{"compound": "V2RhC", "space_group": "P6_3/mmc, No. 194", "system": "neutral Rh-site vacancy, 32-atom supercell", "method": "HISS", "density of states within about 0.4 eV of the Fermi level [states/eV per atom]": 0.482}
{"compound": "InSb3Se2Te4", "space_group": "Pm, No. 6", "method": "rev-vdW-DF2", "volume [Å³ per atom]": 31}
{"compound": "TaRuCo2", "space_group": "I4/mmm, No. 139", "system": "neutral Ru-site vacancy, 32-atom supercell, elemental reference states", "method": "PET-OMat-S (machine-learned potential)", "formation energy [eV]": 2.0}
{"compound": "eta-Ti4Ni2O", "system": "Pt on the Ni site, 1-in-8 replacement", "method": "PBEsol", "remark": "doubtful: the cells may be in different spin or electronic states, so their differences needn't come from the stated change", "spin polarisation near the Fermi level [%]": 0.02, "net spin moment of the cell [μB]": 0.583, "largest spin moment on one atom [μB]": 0.179}
{"compound": "Mn3Sb2", "space_group": "R-3m, No. 166", "method": "SevenNet-l3i5 (machine-learned potential)", "lowest optical phonon at the zone centre (negative if imaginary) [cm⁻¹]": 92.40}
{"compound": "Li2TlAsS4", "space_group": "I-42m", "system": "(100) surface, 16.5 Å film", "method": "LDA", "remark": "doubtful: it includes the strain energy of another functional's geometry", "surface energy [J/m²]": 0.4}
{"compound": "B2 TiRu", "space_group": "Pm-3m, No. 221", "system": "Y on the Ti site, 1-in-16 replacement", "method": "r²SCAN+rVV10+SOC", "substitution energy [eV]": 1.9}
{"compound": "LaOsGe3", "space_group": "I4mm", "method": "r2SCAN", "density of states within about 0.4 eV of the Fermi level [states/eV per atom]": 0.356}
{"compound": "La4Sc", "system": "(110) film, about 8 Å thick ({100} on the underlying cubic axes)", "method": "WC", "density of states within about 0.2 eV of the Fermi level [states/eV per atom]": 1.761}
{"compound": "Pb2FeBiO6", "space_group": "C2/m, No. 12", "method": "HSE06", "remark": "not the ground state", "density of states within about 0.2 eV of the Fermi level [states/eV per atom]": 0.028, "spin polarisation near the Fermi level [%]": 81.68, "largest spin moment on one atom [μB]": 3.042}
{"compound": "Sr2ZnNAs", "space_group": "P2_1/m, No. 11", "method": "HSE06", "shortest distance between two atoms [Å]": 1.918}
{"compound": "SrH4N2", "space_group": "I4_1/amd, No. 141", "method": "PET-MAD-S 1.6 (machine-learned potential)", "formation energy [eV per atom]": -0.6, "measured": "formation enthalpy = -83.2 kcal/mol (298 K)"}
{"compound": "rocksalt CrN", "space_group": "Fm-3m, No. 225", "system": "Hf on the Cr site, dopant: Hf, 6.25%", "method": "PBEsol+DMFT", "remark": "not the ground state", "largest lasting moment of a d shell in the paramagnet [μB]": 2.679, "largest instantaneous moment of a d shell [μB]": 2.936}
{"compound": "scheelite LuVO4", "system": "(101)-oriented surface, 4.5-Å-thick slab", "method": "WC", "ionization energy [eV]": 6.8}
{"compound": "SrCaCr2O8", "space_group": "C2/m, No. 12", "method": "HSE06", "volume [Å³ per atom]": 15}
{"compound": "Hf2RuRh", "space_group": "Fm-3m, No. 225", "system": "(110)-oriented surface, 6.8-Å-thick slab", "method": "HSE06", "work function [eV]": 4.3}